1. FeF2·2H2O (space group C2/m): DFT-HSE06 computed E_g (direct) 3.84 eV